1. Na4NpO4 in C2/m: r2SCAN meta-GGA total magnetic moment per atom 0.0 μ_B/atom
2. Ba3Fe3Se7 in P63mc: r²SCAN+rVV10 average net Bader charge per Ba atom 1.47 e, average net Bader charge per Fe atom 0.92 e, average net Bader charge per Se atom -1.02 e